Ni2Si (space group Fm-3m), on the lattice of Pd2Si; r²SCAN; density of states N(E) averaged over approximately E_F ± 0.2 eV: 0.572 states/eV per atom; avg. Fermi velocity v_F: 5.212 10⁵ m/s; electron spin polarization in an energy window around E_F: 26.35 %; G_VRH: 33.16 GPa; Hill Young's modulus E_H: 81.38 GPa; elastic constant C11: 84.50 GPa [lab value: unstrained Ni2Si (Pnma): Young's modulus = 160.88 GPa]
O3 Pb1 Ru1 (space group Pm-3m, No. 221); LDA; density of states N(E) averaged over approximately E_F ± 0.2 eV: 0.785 states/eV per atom; electron spin polarization in an energy window around E_F: 3.48 %; largest on-site spin moment: 0.634 μ_B
Co3 Ge2 Pt1 Si2 (space group Amm2, No. 38); GGA-PBEsol; density of states N(E) averaged over approximately E_F ± 0.2 eV: 0.651 states/eV per atom; electron spin polarization in an energy window around E_F: -44.16 %; largest on-site spin moment: 0.492 μ_B
Sr2TiNbO6 (space group P4/mmm), +2.4% biaxial strain in the (110) plane, other dimensions held; GGA-PBEsol; density of states N(E) averaged over approximately E_F ± 0.2 eV: 0.223 states/eV per atom; E_strained − E_unstrained: 18.01 meV atom⁻¹; mean in-plane stress σ_∥ (positive = tensile): 9.460 GPa
C54 titanium disilicide (space group Fddd, No. 70), under an applied pressure of 1.5 GPa; LDA; density of states N(E) averaged over approximately E_F ± 0.2 eV: 0.358 states/eV per atom
Pt2 Si3 (space group P63/mmc, No. 194), under uniaxial strain of +2% in the [1-100] direction; optB88-vdW; density of states N(E) averaged over approximately E_F ± 0.2 eV: 0.308 states/eV per atom
Ge1 Si1 Sn1 (space group P3m1, No. 156), under uniaxial strain of -2% in the [11-20] direction; PBE+D3(BJ); density of states N(E) averaged over approximately E_F ± 0.2 eV: 0.042 states/eV per atom; E_strained − E_unstrained: 3.046 meV atom⁻¹; axial stress under uniaxial loading (tensile positive): -1.894 GPa
ordered Cd0.5Hg0.5Te (space group P4/mmm, No. 123); GGA-PBE; density of states N(E) averaged over approximately E_F ± 0.2 eV: 0.454 states/eV per atom
ordered Hf1.5Zr0.5N (space group Amm2, No. 38), under an applied pressure of 10 GPa; AM05; density of states N(E) averaged over approximately E_F ± 0.2 eV: 0.427 states/eV per atom
Ca1 K1 Nb1 O6 W1 (space group F-43m, No. 216); RPBE; density of states N(E) averaged over approximately E_F ± 0.2 eV: 0.237 states/eV per atom
S4 Ta1 W1, nanosheet, biaxial in-plane strain ε = +1.5%; GGA-PBE; density of states N(E) averaged over approximately E_F ± 0.2 eV: 0.388 states/eV per atom; E_strained − E_unstrained: 6.750 meV atom⁻¹; average in-plane stress (tensile positive): 2.340 N/m
Co1 Ni1 Si4 (space group R-3m, No. 166), (0001) plane strained biaxially by +2%; LDA; density of states N(E) averaged over approximately E_F ± 0.2 eV: 0.199 states/eV per atom; E_strained − E_unstrained: 11.57 meV atom⁻¹; mean in-plane stress σ_∥ (positive = tensile): 7.173 GPa
Ga2 La1 (space group P6/mmm, No. 191); LDA; density of states N(E) averaged over approximately E_F ± 0.2 eV: 0.581 states/eV per atom; avg. Fermi velocity v_F: 4.396 10⁵ m/s
Al1 Au1 (space group Fd-3m, No. 227); LDA; density of states N(E) averaged over approximately E_F ± 0.2 eV: 0.516 states/eV per atom; avg. Fermi velocity v_F: 8.179 10⁵ m/s
K1 Mn1 O2 (space group I-42d, No. 122); LDA (remark: doubtful); density of states N(E) averaged over approximately E_F ± 0.2 eV: 0.293 states/eV per atom
Hf1 Sn1 Te6 Zr1 (space group P3m1, No. 156); LDA; density of states N(E) averaged over approximately E_F ± 0.2 eV: 0.371 states/eV per atom
ordered CdSe0.2Te0.8 (space group I4/mmm, No. 139), under an applied pressure of 2 GPa; revTPSS; density of states N(E) averaged over approximately E_F ± 0.2 eV: 0.388 states/eV per atom
HfRuNiSi2 (space group I-4m2); GGA-PBE; density of states N(E) averaged over approximately E_F ± 0.2 eV: 0.477 states/eV per atom; ħω_p (directional average): 4.526 eV; intraband plasma frequency ω_p (E ∥ ab): 3.861 eV; c-axis Drude plasma frequency: 5.623 eV; direction-averaged resistivity scaling figure of merit (ρ_0λ): 12.80 10⁻¹⁶ Ω m²; in-plane ρ_0 × λ (⊥ c): 16.38 10⁻¹⁶ Ω m²
Hf2TiMoSi4 (space group Pmmm); SCAN; density of states N(E) averaged over approximately E_F ± 0.2 eV: 0.527 states/eV per atom
Pt1 S4 Ta1 (space group P2/m, No. 10), under an applied pressure of 1 GPa; LDA; density of states N(E) averaged over approximately E_F ± 0.2 eV: 0.552 states/eV per atom
Ge2 Si2 V1 W1 (space group P4/mmm, No. 123), (001) plane strained biaxially by -1%; LDA; density of states N(E) averaged over approximately E_F ± 0.2 eV: 0.346 states/eV per atom
Ge1 Ir1 Pt3 Si3 (space group Pm, No. 6); GGA-PBE; density of states N(E) averaged over approximately E_F ± 0.2 eV: 0.244 states/eV per atom
Ag5 Hf1 Sn2 (space group Pmm2, No. 25); vdW-DF-C09; density of states N(E) averaged over approximately E_F ± 0.2 eV: 0.430 states/eV per atom
platinum monogermanide (space group F-43m, No. 216), in the SnGe lattice; revPBE; density of states N(E) averaged over approximately E_F ± 0.2 eV: 0.634 states/eV per atom; avg. Fermi velocity v_F: 6.050 10⁵ m/s
Cd7 Sn1 (space group P4/mmm, No. 123), +4.5% shear, axes [001] and [100]; LDA (VWN); density of states N(E) averaged over approximately E_F ± 0.2 eV: 0.370 states/eV per atom
Ag2 I1 In1 N2 (space group I-4m2, No. 119), (001) plane strained biaxially by +1.5%; vdW-DF-C09; density of states N(E) averaged over approximately E_F ± 0.2 eV: 0.364 states/eV per atom; E_strained − E_unstrained: 5.552 meV atom⁻¹; mean in-plane stress σ_∥ (positive = tensile): 3.197 GPa
Fe2 Si2 Zr1 (space group I4/mmm, No. 139), (001) plane strained biaxially by -1.2%; rev-vdW-DF2; density of states N(E) averaged over approximately E_F ± 0.2 eV: 0.824 states/eV per atom; mean in-plane stress σ_∥ (positive = tensile): -3.199 GPa
BaAg2Ga (space group R-3m); PBE+D4; density of states N(E) averaged over approximately E_F ± 0.2 eV: 0.558 states/eV per atom
F6 Hg1 Pb1 (space group P4/mmm, No. 123), in the HgGeF6 lattice; r²SCAN+D3(BJ); density of states N(E) averaged over approximately E_F ± 0.2 eV: 0.106 states/eV per atom
Cu3 Pt1 (space group Pm-3m, No. 221); GGA-PBEsol; density of states N(E) averaged over approximately E_F ± 0.2 eV: 0.451 states/eV per atom
Al2 Ni3 Ti3 (space group Pm, No. 6), under uniaxial strain of +2% in the [001] direction; WC; density of states N(E) averaged over approximately E_F ± 0.2 eV: 0.875 states/eV per atom
ruthenium diboride (space group Pmmn, No. 59), under uniaxial strain of -1% in the [001] direction; AM05; density of states N(E) averaged over approximately E_F ± 0.2 eV: 0.215 states/eV per atom